Calculated properties

Calculations on LaO (I-43m) with DFT (PBEsol) yield a density of states within about 0.2 eV of the Fermi level of 0.740 states/eV per atom.